Task: estimate the PBEsol+DMFT result for a hexagonal Al3CrGe2La3(10-10) slab (P-62m) (thickness t = 6.2 Å).
Answer: highest long-lived on-site d-electron moment in the paramagnetic (PM) phase 3.898 μB and highest instantaneous on-site magnetic moment of the d electrons 4.058 μB

Q: What does PBEsol+DMFT give for a neutral Sb-on-Ni antisite defect (SbNi) in cubic InNiSb (F-43m) (24-atom supercell)?
A: The highest long-lived on-site d-electron moment in the paramagnetic (PM) phase is 0.038 μB and the highest instantaneous on-site magnetic moment of the d electrons is 0.936 μB.